Computed values

At the HSE06 level, a Ga vacancy near the interface of amorphous Al2O3 on β-Ga2O3(-201) (β-Ga2O3, d = 2.3 Å from interface 1) (remark: one site in one model; a metastable level; includes a wider rearrangement of the stack; this method missed its lab check) shows an ε(+1/0) − E_VBM(β-Ga2O3) of 1.78 eV and an ε(0/-1) − E_VBM(β-Ga2O3) of 1.25 eV. According to HISS, an O vacancy with 2 N in place of 2 O beside it near the interface of amorphous SiO2 on β-Ga2O3(-201) (1.0 Å into the β-Ga2O3 from interface 1) (remark: one site in one model; a metastable level in HSE06; involves a charge at which two N have bonded as N2 or its anion; the defect moves or rebonds away from this site; includes a wider rearrangement of the stack; the same calculation in HSE06 missed its lab check) has an ε(+4/+3) − E_VBM(β-Ga2O3) of 2.88 eV and an ε(+3/+2) − E_VBM(β-Ga2O3) of 2.43 eV.